According to PET-MAD-S 1.6 (machine-learned potential), the (010) face of WRh5 (space group No. 38) (4.1 Å slab) has a γ_surf of 2.79 J/m2.

At the rigid-ion Morse (force field) level, the (010) face of ordered Sn0.5Si0.5O2 (space group No. 65) (6.4 Å slab) shows a γ_surf of 1.79 J/m2.

According to r2SCAN, the (001) face of CaIrInGa2Al (space group No. 51) (21.3 Å slab) has a γ_surf of 1.08 J/m2.

According to r2SCAN, the (10-10) face of La3Pd2NiSn3 (space group No. 189) (19.7 Å slab) has a γ_surf of 1.10 J/m2.

According to PET-OMat-S (machine-learned potential), the (10-11) face of PdNi2 (space group No. 164) (8.8 Å slab) has a γ_surf of 1.78 J/m2.

According to r2SCAN, the (010) face of NbW2Mo3 (space group No. 65) (9.5 Å slab) has a γ_surf of 4.20 J/m2.

According to r2SCAN, the (100) surface of GaAlBAs3 (space group Imm2) (7.5 Å film) has a γ_surf of 0.75 J/m2.

At the MS2 level, the (10-10) face of CsBr (space group No. 194) (12.9 Å slab) (remark: doubtful: it includes the strain energy of another functional's geometry) shows a γ_surf of 0.14 J/m2.

At the MEAM (force field) level, the (100) face of Pd3Cu7 (space group No. 12) (19.3 Å slab) shows a γ_surf of 1.69 J/m2.

At the PBEsol level, the (010) surface of Sc2WBiO8 (space group Cmmm) (3.4 Å film) shows a γ_surf of 0.95 J/m2.

At the MACE-MPA-0 (machine-learned potential) level, the (100) face of ordered Mg0.5Cd0.5S (space group No. 115) (18.3 Å slab) shows a γ_surf of 0.44 J/m2.

At the PET-OMat-S (machine-learned potential) level, the (110) surface of Fe5Pt4Ni (space group Pmmm) (6.5 Å film) shows a γ_surf of 1.82 J/m2.

According to HSE06, the (10-10) face of Sc3Ir2Co (space group No. 164) (11.6 Å slab) (remark: doubtful: it includes the strain energy of another functional's geometry) has a γ_surf of 2.19 J/m2.

According to r2SCAN, the (100) face of FePdP (space group No. 129) (10.8 Å slab) has a γ_surf of 1.23 J/m2.

At the MACE-MPA-0 (machine-learned potential) level, the (110) face of La3AgO6 (space group No. 10) (6.4 Å slab) shows a γ_surf of 0.57 J/m2.

According to LDA, the (110) face of ordered Ag2Te0.5Se2.5 (space group No. 87) (18.5 Å slab) (remark: doubtful: it includes the strain energy of another functional's geometry) has a γ_surf of 0.56 J/m2.

At the vdW-DF-cx level, the (010) surface of FeCo6Ga3 (space group P21/m) (8.0 Å film) (remark: doubtful: it includes the strain energy of another functional's geometry) shows a γ_surf of 2.25 J/m2.

At the PBEsol level, the (10-10) face of BaO (space group No. 194) (11.7 Å slab) shows a γ_surf of 0.47 J/m2.

At the vdW-DF2 level, the (11-20) face of SrAuP (space group No. 187) (8.5 Å slab) (remark: doubtful: it includes the strain energy of another functional's geometry) shows a γ_surf of 0.80 J/m2.

According to PBEsol, the (101) surface of Ti2TaCo3 (space group P4/mmm) (11.0 Å film) has a γ_surf of 2.61 J/m2.

At the PET-OMat-S (machine-learned potential) level, the (101) surface of Ta5Fe (space group P4/mmm) (6.0 Å film) shows a γ_surf of 2.55 J/m2.

At the r²SCAN+SOC level, the (100) face of SrMg2PtIn (space group No. 107) (13.1 Å slab) (remark: doubtful: it includes the strain energy of another functional's geometry) shows a γ_surf of 0.84 J/m2.

According to MS-B86bl, the (10-10) surface of Mg6Rh2Pd (space group P-3m1) (7.8 Å film) (remark: doubtful: it includes the strain energy of another functional's geometry) has a γ_surf of 1.36 J/m2.

According to PET-OMAD-S (machine-learned potential), the (11-20) face of BaPdGe2 (space group No. 166) (8.6 Å slab) has a γ_surf of 0.71 J/m2.

According to TM, the (010) face of TaWMo2 (space group No. 44) (9.0 Å slab) (remark: doubtful: it includes the strain energy of another functional's geometry) has a γ_surf of 3.43 J/m2.

At the PET-OMat-S (machine-learned potential) level, the (100) face of Mg2PtPd3 (space group No. 65) (4.0 Å slab) shows a γ_surf of 1.40 J/m2.

At the LDA level, the (11-20) face of ordered Rb0.8K0.2H (space group No. 166) (6.2 Å slab) (remark: doubtful: it includes the strain energy of another functional's geometry) shows a γ_surf of 0.37 J/m2.

According to vdW-DF2, the (100) face of NiCu (space group No. 62) (10.5 Å slab) (remark: doubtful: it includes the strain energy of another functional's geometry) has a γ_surf of 1.29 J/m2.

According to PBEsol, the (110) face of ScAg8 (space group No. 139) (6.1 Å slab) has a γ_surf of 1.04 J/m2.

At the r2SCAN level, the (110) face of Ti6N5 (space group No. 12) (4.3 Å slab) shows a γ_surf of 2.67 J/m2.

According to HSE06, the (100) face of beta-PtO2 (space group No. 58) (11.2 Å slab) (remark: doubtful: it includes the strain energy of another functional's geometry) has a γ_surf of 2.14 J/m2.

At the r2SCAN level, the (110) surface of Zr5MoRh4 (space group P4/mmm) (7.0 Å film) shows a γ_surf of 1.80 J/m2.